Simulation summary

Q: What does r2SCAN+D3(BJ) give for ordered GaTe₀.₅Se₀.₅ (P6₃mc)?
A: The V/N is 27.4 Å3/atom.

Q: What does PBEsol give for MnZnY₂O₆ (C2/m) (AFM, alternating (001) planes)?
A: The V/N is 10.9 Å3/atom.